Calculated properties

Task: estimate the rev-vdW-DF2 result for pyridine adsorbed on the clean Cu(110) surface (molecular adsorption, coverage 0.93 nm⁻²).
Answer: minimum N-Cu distance between adsorbate N and surface Cu 2.04 Å